Calculated properties

Calculations on the reaction O-H* + HfCp(OMe)3 → O-Hf(OMe)3* + CpH (HfCp(OMe)3 = (cyclopentadienyl)trimethoxohafnium) on amorphous HfO2 surface bearing 6.7 OH groups per nm² (1.19 nm² of surface per supercell) with HSE06-D3(BJ)//r2SCAN+rVV10 (remark: r2SCAN+rVV10 missed its lab check on barriers; one patch of a glass that a learned potential made) yield a surface reaction barrier starting from the adsorbed state of 1.18 eV and a transition-state energy referenced to the reactants at infinite separation of -1.60 eV.